DFT results

Crystal; Case; Theory; Remark; Result
Pca2₁ HfO₂ with 3.12% Sr on cation sites, compensated by vacancies on 1.56% of O sites; (001) film at +1% biaxial strain, one quasi-random Hf31SrO63 cell, single domain, axis 1 the long one and 3 along the polarization as counted from fluorite; r²SCAN+rVV10; not checked against measurements; piezoelectric constant d33,f of a clamped film (along its normal) -4.54 pm/V
wurtzite AlN with Zn on 16.7% of the cation sites and Zr on 16.7% of the cation sites; (0001) film at +3% biaxial strain, one quasi-random Al32Zn8Zr8N48 cell, single domain; DFT-LDA; the same calculation in r2SCAN+rVV10 missed its lab check; piezoelectric constant d33,f of a clamped film (along its normal) 16.46 pm/V
wurtzite-structure Al₀.₇₅Sc₀.₂₅N with 8.33% of its cation sites occupied by La; (0001) film at +2% biaxial strain, one quasi-random Al32Sc12La4N48 cell, single domain; GGA-PBEsol; the same calculation in r2SCAN+rVV10 missed its lab check; piezoelectric constant d33,f of a clamped film (along its normal) 17.12 pm/V
wurtzite GaN co-doped with Mg (8.33% of cation sites) and Zr (8.33% of cation sites); (0001) film at +2% biaxial strain, one quasi-random Ga40Mg4Zr4N48 cell, single domain; GGA-PBEsol; the same calculation in r2SCAN+rVV10 missed its lab check; piezoelectric constant d33,f of a clamped film (along its normal) 5.88 pm/V
Pca2₁ Hf₀.₅Zr₀.₅O₂ with 6.25% La on cation sites, compensated by vacancies on 1.56% of O sites; (001) film at +3% biaxial strain, one quasi-random Hf15Zr15La2O63 cell, single domain, axis 1 the long one and 3 along the polarization as counted from fluorite; GGA-PBEsol; not checked against measurements; piezoelectric constant d33,f of a clamped film (along its normal) -9.63 pm/V
Pca2₁ HfO₂ with 6.25% Si on the cation sites; stress-free, one quasi-random Hf30Si2O64 cell, single domain, axis 1 the long one and 3 along the polarization as counted from fluorite; GGA-PBEsol; not checked against measurements; piezoelectric constant d33,f of a clamped film (along c) -4.92 pm/V
polar orthorhombic (Pca21) ZrO2 with Sb on 18.8% of the cation sites and compensating vacancies on 4.69% of the O sites; stress-free, one quasi-random Zr26Sb6O61 cell, single domain, axis 1 the long one and 3 along the polarization as counted from fluorite; r²SCAN; not checked against measurements; piezoelectric constant d33,f of a clamped film (along c) -3.28 pm/V
polar orthorhombic (Pca21) HfO2 with Sc on 6.25% of the cation sites and compensating vacancies on 1.56% of the O sites; (111) film at -3% biaxial strain, one quasi-random Hf30Sc2O63 cell, single domain, axis 1 the long one and 3 along the polarization as counted from fluorite; r²SCAN+rVV10; not checked against measurements; piezoelectric constant d33,f of a clamped film (along its normal) -2.91 pm/V